First-principles data

Within LAK on r²SCAN geometries, an H atom (neighbours Zn at 1.62 Å (which has 3 O), Zn at 1.69 Å (3 O); nearest O at 2.75 and 2.84 Å) at an O vacancy holding one H (charge 0; as H on metal; the missing O was bonded to 1 In and 2 Zn; nearest metals Zn at 1.3 Å, Zn at 2.1 Å, In at 2.1 Å, Ga at 3.1 Å and Zn at 3.7 Å) in low-density a-InGaZnO$_{4}$ (ρ = 5.53 g/cm³) (remark: a learned potential made the glass; it may ionize in a larger cell; this form is never the stable one in HSE06) is found to have an integrated s spin density within the atom's PAW sphere of 0.026 electrons.
A Zn atom (neighbours O at 1.98, 2.00, 2.05 and 2.16 Å; H at 1.76 Å; nearest metal Ga at 3.05 Å; 1.76 Å from the defect) at interstitial H (charge 0; as H on metal; nearest metals Zn at 1.8 Å, Ga at 2.6 Å, Ga at 2.7 Å, Ga at 2.8 Å and Ga at 2.9 Å) in amorphous oxide of Ga and Zn in the atomic ratio 1:1 was studied in r2SCAN (remark: a learned potential made the glass; this form is never the stable one in HSE06), where its integrated s spin density within the atom's PAW sphere equals -0.001 electrons, its atomic p spin population (PAW sphere) equals 0.014 electrons and its d component of the site-projected spin magnetisation (PAW sphere) equals 0.067 electrons.
Within r2SCAN, an O atom (neighbours Ga at 1.85 Å (which has 4 O), Ga at 1.89 Å (3 O), Ga at 2.02 Å (5 O); 3.1 Å from the defect) at an O vacancy (charge +1; the missing O was bonded to 3 Ga; nearest metals Ga at 1.9 Å, Ga at 2.0 Å, Ga at 2.2 Å, Ga at 3.1 Å and Ga at 3.3 Å) in Ga$_{2}$O$_{3}$ with an amorphous structure (remark: a learned potential made the glass; this form is never the stable one in HSE06) is found to have an integrated s spin density within the atom's PAW sphere of 0.006 electrons and an atomic p spin population (PAW sphere) of 0.045 electrons.
Within r2SCAN, an O atom (neighbours In at 2.17 Å (which has 5 O), In at 2.22 Å (6 O), In at 2.27 Å (6 O), In at 2.28 Å (6 O); 4.55 Å from the defect) at an O vacancy holding one H (charge 0; as H on metal; the missing O was bonded to 1 In, 1 Ga and 1 Zn; nearest metals Zn at 2.0 Å, Ga at 2.2 Å, In at 2.2 Å, Ga at 3.0 Å and Zn at 3.5 Å) in a-InGaZnO (In:Ga:Zn = 2:1:1) (remark: a learned potential made the glass; the structure isn't a minimum in HSE06; it may ionize in a larger cell; this form is never the stable one in HSE06) is found to have an integrated s spin density within the atom's PAW sphere of 0.003 electrons and an atomic p spin population (PAW sphere) of 0.031 electrons.
A Ga atom (neighbours O at 1.87, 1.90, 1.91, 2.01 and 2.02 Å; nearest metal Ga at 2.87 Å; 5.08 Å from the defect) at an O vacancy (charge +1; the missing O was bonded to 1 In, 2 Ga and 1 Zn; nearest metals Ga at 1.8 Å, Zn at 2.3 Å, Ga at 2.4 Å, In at 2.5 Å and Ga at 3.6 Å) in a-InGaZnO (In:Ga:Zn = 1:2:1) was studied in r2SCAN (remark: a learned potential made the glass; this form is never the stable one in HSE06), where its integrated s spin density within the atom's PAW sphere equals 0.003 electrons, its atomic p spin population (PAW sphere) equals 0.002 electrons and its d component of the site-projected spin magnetisation (PAW sphere) equals 0.001 electrons.